Computed values

amorphous InGaZnO₄ quenched at 3 K/ps, Ga atom (bonded to 4 O; 3.92 Å from the defect) at an O vacancy (charge 0; the missing O was bonded to 1 Ga and 2 Zn; nearest metals Zn at 1.5 Å, Ga at 1.7 Å, Zn at 1.9 Å, Zn at 3.2 Å and Zn at 3.5 Å) by DFT (r2SCAN) (remark: not checked against measurements; a learned potential made the glass; with the core hole its sign may differ) → initial-state Ga 1s core-level binding energy shift relative to the Ga average in the defect-free film 0.41 eV, initial-state Ga 1s core-level binding energy shift relative to the same atom in the defect-free structure -0.12 eV